MoN (space group P63/mmc), -2.4% biaxial strain in the (0001) plane by PBEsol -> lowest zone-centre optic mode frequency (negative when imaginary) 121.6 cm⁻¹
SnSiO4 (space group Cmmm), -1% biaxial strain in the (001) plane by PET-MAD-S 1.6 (machine-learned potential) -> lowest zone-centre optic mode frequency (negative when imaginary) 148.4 cm⁻¹
CrPtAs (space group P-62m) by SevenNet-0 (machine-learned potential) -> lowest zone-centre optic mode frequency (negative when imaginary) -48.98 cm⁻¹
tetragonal WSi2 by PET-OMat-S (machine-learned potential) -> lowest zone-centre optic mode frequency (negative when imaginary) 254.6 cm⁻¹
SnSi2O6 (space group C2) by PBEsol+D3 -> lowest zone-centre optic mode frequency (negative when imaginary) 129.4 cm⁻¹
Hf2PbSiO8 (space group I-4m2) by MACE-MPA-0+D3(BJ) (machine-learned potential) -> lowest zone-centre optic mode frequency (negative when imaginary) -41.16 cm⁻¹
ordered In0.5Al0.5As0.5Sb0.5 (space group P3m1), biaxially strained by +1.5% in the (10-10) plane by LDA -> lowest zone-centre optic mode frequency (negative when imaginary) 45.67 cm⁻¹
TiSi (space group Cmmm), biaxially strained by +1% in the (010) plane by PBEsol -> lowest zone-centre optic mode frequency (negative when imaginary) 155.9 cm⁻¹
ordered Sn0.25Si0.25Ge0.5 (space group P3m1) by r²SCAN -> lowest zone-centre optic mode frequency (negative when imaginary) 44.65 cm⁻¹
chalcopyrite AgGaS2, biaxially strained by +3% in the (001) plane by PBE -> lowest zone-centre optic mode frequency (negative when imaginary) 34.62 cm⁻¹
GeTeO4 (space group Cmmm) by PBEsol -> lowest zone-centre optic mode frequency (negative when imaginary) 68.91 cm⁻¹
Ta3VO10 (space group Cm) by PET-MAD-S 1.6 (machine-learned potential) -> lowest zone-centre optic mode frequency (negative when imaginary) -109.0 cm⁻¹